Calculated properties

Within GGA-PBEsol, F₆GaH₆InN₂ (Cm) is found to have an energy of mixing from H3GaNF3 and H3InNF3 in the Aem2 structure of -1.056 meV/atom.